Computed values

Calculations on Sc2Ge3Te6 (space group R3m) with rev-vdW-DF2 yield an electronic DOS in a window of about ±0.4 eV centered on the Fermi energy of 0.248 states/eV per atom. With PBE, we obtain for NbZr2HfS8 (space group Pmm2) an electronic DOS in a window of about ±0.4 eV centered on the Fermi energy of 0.218 states/eV per atom. With PBEsol, we obtain for Cu3InS3 (space group R-3) an electronic DOS in a window of about ±0.4 eV centered on the Fermi energy of 0.187 states/eV per atom. Calculations on SnNi2Co2Si7 (space group Fmm2) with LDA yield an electronic DOS in a window of about ±0.4 eV centered on the Fermi energy of 0.234 states/eV per atom. With PBE+D3(BJ), we obtain for MoTi2NbS8 (space group P-6m2) ([11-20] axis strained uniaxially by +0.8%) an electronic DOS in a window of about ±0.4 eV centered on the Fermi energy of 0.406 states/eV per atom, an E_strain of 0.490 meV per atom and an applied uniaxial stress (σ > 0 for tension) of 1.239 GPa. Calculations on MgZr4O8 (space group R-3m) with PBE yield an electronic DOS in a window of about ±0.4 eV centered on the Fermi energy of 0.275 states/eV per atom. Calculations on Cr2CsO6 (space group Fd-3m) (lattice parameters set to CsMo2O6 values) with PBE yield an electronic DOS in a window of about ±0.4 eV centered on the Fermi energy of 0.466 states/eV per atom, a spin polarization around the Fermi energy of 84.27 % and a highest spin magnetic moment among all atomic sites of 0.727 μB. With SCAN, we obtain for WZrN2 (space group P-6) an electronic DOS in a window of about ±0.4 eV centered on the Fermi energy of 0.155 states/eV per atom. With PBEsol, we obtain for CsCd13 (space group Fm-3c) (remark: doubtful) an electronic DOS in a window of about ±0.4 eV centered on the Fermi energy of 0.279 states/eV per atom. Calculations on Ti3HfSi8 (space group Amm2) with optB86b-vdW yield an electronic DOS in a window of about ±0.4 eV centered on the Fermi energy of 0.289 states/eV per atom. With MS2, we obtain for NiFeB2 (space group I-4m2) an electronic DOS in a window of about ±0.4 eV centered on the Fermi energy of 0.333 states/eV per atom, a spin polarization around the Fermi energy of 8.58 % and a highest spin magnetic moment among all atomic sites of 1.148 μB. Calculations on NbW3GeSi7 (space group I4mm) with r²SCAN yield an electronic DOS in a window of about ±0.4 eV centered on the Fermi energy of 0.222 states/eV per atom. With SCAN, we obtain for NbTaTiC3 (space group P3m1) an electronic DOS in a window of about ±0.4 eV centered on the Fermi energy of 0.313 states/eV per atom. Calculations on ReMoW2Te8 (space group Pm) (under 4 GPa pressure) with PBE+D3(BJ) yield an electronic DOS in a window of about ±0.4 eV centered on the Fermi energy of 0.404 states/eV per atom. Calculations on Ru5Cu2Al7 (space group P4/mmm) with r²SCAN (remark: doubtful: the average over energy may be far from the value at the Fermi level itself, and can even change the other way) yield an electronic DOS in a window of about ±0.4 eV centered on the Fermi energy of 0.443 states/eV per atom. Calculations on LiCo2O4 (space group Imma) with r²SCAN (remark: not the ground state) yield an electronic DOS in a window of about ±0.4 eV centered on the Fermi energy of 0.275 states/eV per atom, a spin polarization around the Fermi energy of -52.80 % and a highest spin magnetic moment among all atomic sites of 2.773 μB. Calculations on NiSi (space group Pnma) (on the lattice of PtSi) with revTPSS yield an electronic DOS in a window of about ±0.4 eV centered on the Fermi energy of 0.399 states/eV per atom. Calculations on CrTi2N3 (space group C2/m) (+4.5% shear deformation between [010] and [001]) with r²SCAN yield an electronic DOS in a window of about ±0.4 eV centered on the Fermi energy of 0.410 states/eV per atom, a spin polarization around the Fermi energy of -6.38 % and a highest spin magnetic moment among all atomic sites of 2.024 μB. Calculations on VNbO4 (space group Pmn21) with r2SCAN+rVV10 yield an electronic DOS in a window of about ±0.4 eV centered on the Fermi energy of 0.365 states/eV per atom, a spin polarization around the Fermi energy of 80.81 % and a highest spin magnetic moment among all atomic sites of 1.747 μB. Calculations on orthorhombic dinickel silicide with r²SCAN yield an electronic DOS in a window of about ±0.4 eV centered on the Fermi energy of 0.383 states/eV per atom. Calculations on Ti2WNbO8 (space group Immm) (+4.5% axial strain along [100] at fixed cross-section) with PBEsol yield an electronic DOS in a window of about ±0.4 eV centered on the Fermi energy of 0.620 states/eV per atom, an E_strain of 24.51 meV per atom and an applied uniaxial stress (σ > 0 for tension) of 15.99 GPa. Calculations on MoW2TiS8 (space group P3m1) ([11-20] axis strained uniaxially by +1.5%) with optB88-vdW yield an electronic DOS in a window of about ±0.4 eV centered on the Fermi energy of 0.139 states/eV per atom, an E_strain of 2.428 meV per atom and an applied uniaxial stress (σ > 0 for tension) of 2.767 GPa. Calculations on Nb2S2TeSe (space group R3m) (+1.5% biaxial strain in (0001), no Poisson relaxation) with PBE+D3(BJ) yield an electronic DOS in a window of about ±0.4 eV centered on the Fermi energy of 0.738 states/eV per atom and a mean in-plane stress (negative in compression) of 3.069 GPa. With rev-vdW-DF2, we obtain for TaZr3Se8 (space group P2/m) (remark: doubtful: the average over energy may be far from the value at the Fermi level itself, and can even change the other way) an electronic DOS in a window of about ±0.4 eV centered on the Fermi energy of 0.296 states/eV per atom.